Calculations on YbAl2C2 (space group P-3m1) with r2SCAN yield a formation energy per atom of -0.42 eV atom⁻¹. With PBE, we obtain for KSbS2 (space group C2/c) an electron effective mass in the lightest direction of 0.44 m_e, an electron effective mass in the heaviest direction of 4.08 m_e, an electron density-of-states effective mass of 1.50 m_e, a CB to CB+1 separation ΔE at the CBM k-point of 0.11 eV, a smallest vertical gap to the next band up among states near the conduction band edge of 0.00 eV and a hole effective mass in the lightest direction of 1.04 m_e. With PBEsol, Reuss's bound at 300 K, we obtain for YBe4Al4P8 (space group P-3m1) a Reuss lower bound on the bulk modulus at T = 300 K from GGA-PBEsol of 85.3 GPa. Calculations on Ca2Si2I (space group R-3m) with r²SCAN+rVV10 yield a net transport spin polarization along the majority-spin direction of 0.0 %. Calculations on Pb2SeBr2 (space group P-3m1) with r²SCAN+rVV10 yield a highest hole effective mass in any crystal direction of 0.92 m_e, a vertical energy spacing from the valence band edge to the next band below of 1.11 eV, a smallest vertical gap to the next band up among states near the conduction band edge of 1.31 eV, a minimum splitting between the top two valence bands near the VBM of 0.91 eV and an averaged effective mass of the heavier carrier type (electron or hole) of 0.62 m_e. Calculations on chalcopyrite CuBSe2 (space group I-42d) (temperature: 300) with PBEsol yield a lattice thermal conductivity along the most conductive direction at 300 K from the Boltzmann transport equation with PBEsol of 8.54 W/m-K, a lattice thermal conductivity along the least conductive direction at 300 K (BTE, PBEsol) of 8.24 W/m-K, a lattice thermal conductivity anisotropy κ_max/κ_min at 300 K (PBEsol, BTE) of 1.04, an average lattice thermal conductivity of the isotopically pure crystal at 300 K (BTE, PBEsol) of 8.70 W/m-K, a mean relative phonon linewidth at 300 K (BTE, PBEsol) of 1.1 % and a Λ_50 (PBEsol phonon BTE, 300 K) of 99.9 nm. With r2SCAN, we obtain for ReAuP4 (space group C2/m) (no spin) a calculated VBM–CBM gap of 0.00 eV. Calculations on RbHS (space group P21/m) with r²SCAN+rVV10 yield a net spin moment of 0.00 Bohr magnetons per atom. With r2SCAN, we obtain for Li2NiRu3Si2 (space group P-4m2) a ρ of 7.75 g/cm³, a formation energy with respect to competing phases of 47 meV/atom, a cohesive energy E_c of 4.91 eV atom⁻¹ and a DOS at the Fermi level of 0.72 per eV per atom. Calculations on irarsite (IrAsS) (space group P2_13) with r²SCAN+rVV10 yield a calculated VBM–CBM gap of 1.84 eV. With r2SCAN, we obtain for KLiZnS2 (space group P3m1) a highest hole effective mass in any crystal direction of 6.73 m_e, a vertical energy spacing from the valence band edge to the next band below of 0.00 eV, a min[E_CB2(k) − E_CB1(k)] for k near the CBM of 2.27 eV, a minimum splitting between the top two valence bands near the VBM of 0.00 eV, an absolute CBM offset between spin channels of 0.00 eV and an absolute VBM offset between spin channels of 0.00 eV. Calculations on ordered LiSrSb0.5P0.5 (space group P-6m2) with r²SCAN+rVV10 yield a low-frequency dielectric constant of 20.5. Calculations on Th2CP (space group R-3m) with isotropic Eliashberg theory in PBEsol yield a superconducting T_c within the isotropic approximation to Eliashberg theory of 1.4 K. With r2SCAN, we obtain for HfNb3GaC3 (space group P3m1) a V/N of 13.1 Å³/atom. Calculations on Hf3Pd2 (space group I4/mmm) with r2SCAN yield a net spin moment of 0.00 Bohr magnetons per atom. With r²SCAN+D4, we obtain for Bi2Ti2PoS4 (space group P-6m2) a width of the hyperbolic energy window of 0.05 eV, a C* value in CIELAB colour space of 7, a L* colour parameter of 77, a CIELAB a* of 7, a CIELAB b* of -4 and a minimum plasma frequency over polarization directions of 1.24 eV.